Simulation summary

## InAl2N2As in P3m1, (11-20) surface, 8.7 Å film
PBEsol results
surface energy γ: 0.60 J m-2

## orthorhombic AlGa2PAs2 in Imm2, No. 44, (010) face, film 8.0 angstroms in thickness
HSE06@PBE results
calculated energy gap: 1.80 eV

## Mg2GeSiN4 in Pc, neutral Mg-on-Ge antisite, 32-atom cell
PBE results
total magnetization of the cell: 2 μB
largest atomic spin magnetic moment: 0.248 μB

## InAlCTe in R3m, (11-20) surface, 7.1 Å film
PBE results
E_vac − E_CBM: 4.15 eV

## monoclinic Hg3SSeBr2 in C2, No. 5
PBEsol results
remark: doubtful: it includes the strain energy of another functional's geometry
ΔEf: -0.39 eV/atom

## tetragonal AlScN2 in P4/mmm, No. 123
r2SCAN results
remark: doubtful: it includes the strain energy of another functional's geometry
mixing energy relative to ScN and AlN in the Fm-3m structure: 205.0 meV per atom

## HfO2 in Pca21, (100) surface, 10.4 Å film
HSEsol results
ionisation energy: 8.34 eV

## Sr2ZrTiO6 in I4/m, Ca substituting for Sr, 1 in 6
PBEsol0 results
calculated maximum bandgap in the neighbourhood of the Fermi energy: 4.902 eV
calculated energy of the lowest unoccupied state relative to the highest occupied state: 4.902 eV